Computed values

We ran PBEsol+D3 on GaAl3O6 in R32 (remark: doubtful: it includes the strain energy of another functional's geometry) and found that its energy relative to the R3 order is 8.474 meV/atom.